Calculated properties

Task: estimate the ωB97M-V//ωB97X-D3(BJ) result for the polar dissociation of an isolated TeCl(NH2) molecule to Te(NH2)⁺ and Cl⁻ by electron impact (remark: not checked against measurements; a ground state's spin is unsure).
Answer: thermochemical threshold energy at 0 K 7.32 eV

Task: estimate the ωB97M-V//ωB97X-D3(BJ) result for the gas-phase dissociative electron attachment e⁻ + SnH3(SMe) → SnH2(SMe)⁻ + H (remark: not checked against measurements).
Answer: thermochemical threshold energy at 0 K 0.84 eV

Task: estimate the ωB97M-V//ωB97X-D3(BJ) result for the gas-phase ion-pair formation e⁻ + AcOEt → OAc⁻ + C2H5⁺ + e⁻ (parent molecule: ethyl acetate) (remark: not checked against measurements).
Answer: thermochemical threshold energy at 0 K 8.59 eV

Q: What does B2GP-PLYP-D3(BJ)//ωB97X-D3(BJ) give for the gas-phase dissociative electron attachment e⁻ + ScCl2(NHMe) → ScCl2⁻ + NHMe (remark: not checked against measurements)?
A: The thermochemical threshold energy at 0 K is 2.67 eV.